Simulation summary

According to r²SCAN+rVV10, HBr on hydroxyl-covered wurtzite ZnO (10-10) with μ1-OH, bridging OH and H2O densities of 3.0, 3.0 and 3.0 nm⁻², respectively (coverage 0.75 per nm², reacted: split into Br (unbound) and H (on O), 1 Br-H bond opened) has a Bader charge of the adsorbate, summed over its original atoms of -0.12 e and a vacuum level shift upon adsorption of 0.76 eV. According to PBE0-D3(BJ)/SMD//B3LYP-D4, the aqueous cleavage of the Ti-O bond of Ti(OH)3-OTi(OH)3 (a cluster model of TiO2) by HO2⁻ (keeping its O-O bond) (3 further explicit waters, etchant at 1 mol/L, a path on which the metal first binds the new group) (remark: this method missed its lab check; the change with temperature is unreliable; the metal has fewer neighbors than in many solids, so may react far more easily than its film; the metal may hold too few waters; ωB97M-V's barriers on metals are below measured ones; forms with a further bridge, which can be much lower, were left out) has a common logarithm of the transition-state theory (TST) rate per bond per second in 1 molar etchant at 80 °C of 5.1.